## monoclinic Cr1 H1 Mn1 O4 (space group P2_1, #4)
r2SCAN+U results
volume: 8 Å³ per atom

## Sb2C6AsF9 (space group Pm)
r2SCAN+rVV10 results
volume: 14 Å³ per atom